Simulation summary

Compound, Space group, Case, Method, Remark, Result
HfZrO₄, Pc, "Ga_Hf defect, net magnetization 1 μB (q = 0), 0 μB (q = -1)", r2SCAN meta-GGA, the same atoms are lower as another defect; this method missed its lab check, charge-state transition level (0/−1) referenced to the VBM 0.23 eV; charge-state transition level (0/−1) under the CBM 4.24 eV
SiH4 adsorbed on Si-terminated tetragonal MoSi2(112) precovered with 4.0 N(CH3)2 per nm², -, in-plane cell area 1.24 nm², r²SCAN+rVV10//rev-vdW-DF2, the same calculation in rev-vdW-DF2 missed its lab check on clean surfaces, "energy of adsorption (negative = exothermic) -0.25 eV; E_ads − E_ads(clean surface), positive if weaker -0.03 eV"
c-Si, -, "Auᵢ defect, charge 0, spin 1/2, about Td symmetry, nucleus: Au with 10 Si at 2.49 to 2.79 Å, part of the defect and with the most spin", HSE06 hybrid DFT, transition-metal guests' couplings missed their lab check; this charge is never the stable one; probably depends on the cell's size, isotropic HFCC of gold-197 810 MHz; dipolar part T of the ¹⁹⁷Au hyperfine coupling (A∥ = a_iso + 2T) 0.00 MHz
alpha-Al2O3, R-3c, Se on O's site, r2SCAN meta-GGA, this charge state isn't settled, "local magnetic moment on the Se atom in charge state +5, within its PAW sphere 0.43 μB; local magnetic moment on the Se atom in charge state +1, within its PAW sphere 0.45 μB"
H_i in a-Ga-Zn-O (Ga:Zn = 5:1), -, "charge -1, hydroxyl O bonded to Ga at 1.87 and 2.03 Å, next O at 2.23 Å from H", r2SCAN meta-GGA, a learned potential made the glass; this method's wavenumbers just missed their lab check, "ω(O-H), harmonic stretch 3644 cm^-1; R_O-H 0.970 angstrom; Q_B(H) 0.60 e"
gas-phase dissociation AlMe2(OCH2CF3) → AlMe(OCH2CF3) + CH3, -, -, r²SCAN-D4//ωB97X-D3(BJ), not checked against measurements, bond dissociation energy (BDE) at 0 K 3.28 eV
5-layer stack of WSe2 in AbA BcB CaC BcB CaC stacking, -, "stacking written from the bottom layer up, anion sites capitalized", HSE06 on r²SCAN+rVV10 geometries, not checked against measurements, "difference in mean electrostatic potential at the atomic sites (layer 2 minus layer 1, counted from the bottom) -37.3 mV; difference in mean electrostatic potential at the atomic sites (layer 3 minus layer 2, counted from the bottom) -44.8 mV; difference in mean electrostatic potential at the atomic sites (layer 4 minus layer 3, counted from the bottom) 43.7 mV; difference in mean electrostatic potential at the atomic sites (layer 5 minus layer 4, counted from the bottom) -51.3 mV"
unsupported 6-cation-layer ZrO₂ (001) slab cleaved from the tetragonal P42/nmc phase, -, "hkl for a 3.6 × 3.6 × 5.2 Å cell, 1 O_ads (peroxo) per 26 Å² cell per side", r²SCAN+rVV10, not checked against measurements, "surface stress along the 5.08 Å cell edge (tensile positive) 2.22 N/m; transverse surface stress (90° to the 5.08 Å cell axis, tensile > 0) 2.22 N/m; absolute in-plane shear surface stress parallel to the 5.08 Å cell edge 5.88 N/m"
gas-phase reaction Zr(NEtMe)(OMe)3 → Zr(NHMe)(OMe)3 + C2H4, -, -, CCSD(T)//PBE0-D3(BJ), not checked against measurements, "enthalpy of activation, ΔH‡, at T = 298 K for one step 278.0 kJ/mol"
amorphous SiO2 with 2.1 OSiMe3 and 2.1 OH per nm², -, "Ru atom (in O4Ru; bonded to 4 O) of reacted RuO4 (turned into CH3O4Ru (with CH3 from the slab, on Si)), coverage 0.69 per nm²", r²SCAN+rVV10, "one small patch, and a learned potential made the glass; the surface is metastable, as it has a lower form; other products may be lower", shortest Ru–O bond 1.68 angstrom; Ru-O bond length (max) 1.90 angstrom; height z (z = 0 at the top heavy atom of the adsorbate-free surface) 0.0 angstrom
process ReOF₄(g) + e⁻ → ReOF₃(g) + F⁺(g) + 2e⁻, -, -, B2GP-PLYP-D3(BJ)//ωB97X-D3(BJ), not checked against measurements, thermodynamic threshold (T = 0 K) 22.12 eV
dissociation of adsorbed Al(N(CH₃)₂)F₂ into adsorbed Al(N(CH₃)₂)F and F on Al/Rh-terminated RhAl(110), -, -, harmonic transition-state theory on rev-vdW-DF2, this method missed its lab check on barriers, log10 of the rate constant of the forward reaction in s⁻¹ at 200 °C 5.1; log10 of the rate constant of the forward reaction in s⁻¹ at 300 °C 6.5; log10 of the rate constant of the forward reaction in s⁻¹ at 400 °C 7.6; base-10 logarithm of the per-site reverse rate constant in s⁻¹ at 300 °C and unit coverages 10.9; log10 of the reactive sticking coefficient at 300 °C 0.0
Sn-site Cu in free-standing 1T-SnS₂ single layer, -, -, r²SCAN+rVV10, a further charge may be stable, lowest-energy charge state for a mid-gap Fermi level 0.00 e
bare TiN(100) surface, -, "reaction Ru(tmm)(CO)3 → Ru(tmm)(CO)2* + CO* (Ru(tmm)(CO)3 = tricarbonyl(trimethylenemethane)ruthenium) at a full inhibitor layer of CF3COOH (bound by CF3COOH → C2O2F3* + ½ H2; 5.6 per nm²), lateral cell area 1.78 nm², under 10 Pa of gas", transition-state theory on optB88-vdW//r²SCAN+rVV10, "not checked against measurements; from a constrained structure, not a true saddle; its electronic state is in doubt; the final products' energy is unknown; with estimated vibrations", "log10 of the net rate per site in s⁻¹ at 150 °C, ignoring competing reactions -66.4; log10 of the net rate per site in s⁻¹ at 250 °C, ignoring competing reactions -54.2; log10 of the net rate per site in s⁻¹ at 350 °C, ignoring competing reactions -45.8"
neutral O atom interacting with a neutral Ca atom in vacuum, -, "lowest-energy state found, separate α and β spatial orbitals", scalar-relativistic r²SCAN, "spin-contaminated, so the true ground state's may differ", net number of unpaired electrons at 0.4 Å 0.00; net number of unpaired electrons at 0.45 Å 0.00; net number of unpaired electrons at 0.7 Å 0.00
zinc-blende AlP, F-43m, "In on Al's site, neutral, 1e20 defects/cm³", PBEsol (partly with r²SCAN force constants) + T-matrix and Boltzmann transport, the same calculation in r2SCAN missed its lab check, average inverse relaxation time for phonon-defect scattering at 1 THz 0.68 ns⁻¹; average inverse relaxation time for phonon-defect scattering at 1.5 THz 7.6 ns⁻¹; average inverse relaxation time for phonon-defect scattering at 2 THz 150 ns⁻¹; average inverse relaxation time for phonon-defect scattering at 3 THz 68 ns⁻¹; average inverse relaxation time for phonon-defect scattering at 4 THz 50 ns⁻¹; average inverse relaxation time for phonon-defect scattering at 6 THz 44 ns⁻¹
the reaction CH2NH2* → CH2* + NH2* on Si/Ti-terminated C54-TiSi2(131) (axes a < b < c), -, -, harmonic transition-state theory on rev-vdW-DF2, this method missed its lab check on barriers, log10 of the rate constant of the forward reaction in s⁻¹ at 200 °C 5.3; log10 of the rate constant of the forward reaction in s⁻¹ at 300 °C 6.7; log10 of the rate constant of the forward reaction in s⁻¹ at 400 °C 7.7; base-10 logarithm of the per-site reverse rate constant in s⁻¹ at 300 °C and unit coverages -1.0
gaseous Fe(C4H6)(CO)2, -, name: (butadiene)dicarbonyliron, B2GP-PLYP-D3(BJ)//ωB97X-D3(BJ), not checked against measurements; a ground state's spin is unsure; spin-contaminated, vertical IP 7.73 eV; AIE 6.39 eV; VEA 0.74 eV; AEA 1.94 eV
the gas-phase oxidative addition RhH(CO)3 + SiH4 → RhH2(SiH3)(CO)3, -, -, PW6B95-D3(BJ)//ωB97X-D3(BJ), the same calculation in ωB97M-V missed its lab check on transition metals' reaction enthalpies, molar reaction enthalpy Δ_rH at T = 298 K -40.9 kJ/mol
gas-phase reaction WF3(OH)3 → WF3(OH)2 + OH, -, -, a collision-limit estimate on r²SCAN-D4//PBE0-D3(BJ), not checked against measurements, upper bound on log10(k∞/s⁻¹) at 200 °C -23.7; upper bound on log10(k∞/s⁻¹) at 300 °C -16.3; upper bound on log10(k∞/s⁻¹) at 400 °C -11.2
O₃ on Ru(0001)-(1×1)-H with H in fcc hollow sites, -, "coverage 0.99 per nm², reacted: split into O2H2 (with H2 from the surface, on Ru) and O (on Ru), 1 O-O bond opened", r²SCAN+rVV10, not checked against measurements; other products may be lower, reactive adsorption energy relative to the gas-phase molecule (negative = exothermic) -5.11 eV
alpha-Ge, -, "N_Ge defect, lowest-energy configuration for each charge state", HSE06 hybrid DFT, -, "ΔE_f (q = -1, E_F = E_VBM) at a hydrostatic volume change ΔV/V_0 = -1.5% -142 meV; ΔE_f (q = -1, E_F = E_VBM) at a hydrostatic volume change ΔV/V_0 = +1.5% 130 meV; formation energy relative to the unstrained crystal at -2% biaxial strain in the (001) plane, most stable orientation, defect charge -1, Fermi energy at the valence band edge -395 meV; formation energy relative to the unstrained crystal at +2% biaxial strain in the (001) plane, most stable orientation, defect charge -1, Fermi energy at the valence band edge 10 meV; formation energy at -1% strain under [110] uniaxial stress relative to the unstrained crystal, charge state -1, energetically most favourable orientation, Fermi level at the valence band maximum -196 meV; formation energy at +1% strain under [110] uniaxial stress relative to the unstrained crystal, charge state -1, energetically most favourable orientation, Fermi level at the valence band maximum -60 meV"
bare a-InGaZnO₄, -, "N atom (in C2H6N; bonded to 2 C, and to Ga of the surface) of the adsorbed product of the step Ta(NMe2)5 → Ta(NMe2)4* + NMe2*, adsorbed at a surface density of 0.86 × 10¹⁴ per cm²", HSE06 ΔSCF on r²SCAN+rVV10 geometries, "its lab check passed, but had no case like this; one small patch, and a learned potential made the glass; the product may have lower forms", "E_B(N 1s) (adsorbate-free surface E_vac = 0, calibrated to one experimental line) 404.04 eV"
amorphous ternary oxide containing indium and zinc in a mole ratio of 1 to 1, -, "In atom (neighbours O at 2.12, 2.12, 2.13 and 2.24 Å; nearest metal Zn at 3.02 Å; 2.12 Å from the defect) with the most spin in its sphere at an O vacancy (charge +1; the missing O was bonded to 4 In; nearest metals In at 2.1 Å, In at 2.3 Å, In at 2.4 Å, In at 2.4 Å and Zn at 3.3 Å)", HSE06 on r²SCAN geometries, a learned potential made the glass; it may ionize in a larger cell; this form is never the stable one in HSE06, N_s↑ − N_s↓ in the atom's PAW sphere 0.068 electrons; p-orbital spin population in the atom's PAW sphere 0.035 electrons; d contribution to the atomic spin moment inside the PAW sphere 0.005 electrons